When a neutral Sb-on-Te antisite (site 5 of 6) in a sheet of BiSb3Te6 (20-atom cell) is calculated with AM05 (remark: doubtful), the work function φ is 4.75 eV.

We ran LDA on the (100) surface of WMo5 (P2/m) (5.4 Å film) and found that its density of states within about 0.2 eV of the Fermi energy is 1.234 states/eV per atom.

We ran PBEsol+U on a neutral Ti vacancy (site 1 of 2) in WTi3O8 (Cmmm) (24-atom cell) and found that its total magnetic moment per cell is 0.001 μ_B and its largest single-site spin moment (m_max) is 0.000 μ_B.

When a neutral Cs antisite on the K site in ordered Cs0.5K0.5Cl (P21/m, monoclinic) (32 atoms per supercell, pure elements as reference) is calculated with MACE-MPA-0 (machine-learned potential), the energy of formation is 0.27 eV.

When Hf3Zr3C2N4 (Amm2, orthorhombic) is calculated with PBEsol (remark: doubtful: it includes the strain energy of another functional's geometry), the heat of formation is -1.65 eV per atom.

When the (010) surface of ordered W0.75Mo0.25Si2 (Cmmm, orthorhombic) (film 11.8 angstroms in thickness) is calculated with vdW-DF-cx (remark: doubtful: it includes the strain energy of another functional's geometry), the surface energy γ is 2.88 J m-2.

We ran PBEsol on the (100) surface of SrScSi4 (I-4m2, tetragonal) (film 6.3 angstroms in thickness) and found that its work function φ is 3.61 eV.

When Mg2SnSiN4 (Pm, monoclinic) is calculated with HSE06+D3(BJ)-ATM, the theoretical band gap Eg is 1.41 eV.

We ran LDA on TiMoN2 (P3m1, trigonal) and found that its density of states within about 0.4 eV of the Fermi energy is 0.502 states/eV per atom.

When ordered Sc0.75Al0.25N (C2/m, monoclinic) is calculated with PBEsol, the theoretical band gap Eg is 0.21 eV.

When YScTaNbO8 (P2) is calculated with SevenNet-0+D3(BJ) (machine-learned potential), the shear sound speed (polycrystalline) is 2.775 km s⁻¹ and the Debye characteristic temperature from elastic data is 400.9 K.

We ran LDA on the (100) surface of Zr2N (P42/mnm, tetragonal) (film 10.7 angstroms in thickness) and found that its work function φ is 2.79 eV.